Calculated properties

When actinium trihydride (#225) is calculated with r2SCAN+rVV10, the magnetic moment per atom is 0.0 Bohr magnetons per atom.